Computed values

r²SCAN run on strontium cadmium oxide Sr₂CdO₃ [#44], Ga_Cd center, 1-in-5 replacement finished: calculated largest gap near E_F = 1.649 eV, calculated ε(lowest unoccupied) − ε(highest occupied) = 0.000 eV
HSE12s run on MoSnSe₃Te [#6], two-dimensional crystal, 1-layer slab finished: calculated E_g = 0.00 eV
r2SCAN+SOC run on Ca-Ir-Sn compound CaIrSn [#189], (10-10)-oriented surface, film thickness 6.2 Å finished: electronic density of states near the Fermi level (within about 0.2 eV) = 0.324 states/eV per atom
HSE run on scandium oxide bromide, two-dimensional crystal finished: calculated largest gap near E_F = 4.764 eV, calculated ε(lowest unoccupied) − ε(highest occupied) = 4.764 eV
r²SCAN run on zirconium titanium nitride Zr₃TiN₄ [#65], neutral Nᵢ center, 32 atoms per supercell finished: maximum host-atom displacement = 0.663 Å
GGA-PBEsol run on Cd₄S₃Se [#31], (010)-oriented surface, film thickness 14.4 Å finished: calculated minimum vertical band gap = 1.206 eV
rev-vdW-DF2 run on Ag-In compound Ag₂In₃ [#12], (100)-oriented surface, film thickness 13.5 Å finished: electronic density of states near the Fermi level (within about 0.2 eV) = 0.373 states/eV per atom
SevenNet-0 (machine-learned potential) run on Cs2RuF2I3Br [Fmm2] (remark: doubtful: it relaxed to a cell whose proportions differ from the given one's by over 8%) finished: E_f = -1.34 eV atom⁻¹